At the GW (G0W0@PBE) level, Ga$_3$PAs$_2$ (space group No. 156) shows a calculated electronic band gap of 1.64 eV.
According to PBEsol+D3(BJ), In$_2$SeS (space group No. 160) has a calculated electronic band gap of 0.47 eV.